Rb$_5$InPb$_8$ (01$\bar{1}$2) (R$\bar{3}$m), outermost layer RbPb, subsurface Rb, from the bulk band edges / r²SCAN / ionization potential: 2.24 eV
Al$_8$C$_3$N$_4$ (R$\bar{3}$m), neutral N vacancy defect, site 6c at 0 0 0.1, N-rich / r²SCAN / unrelaxed formation energy: 4.95 eV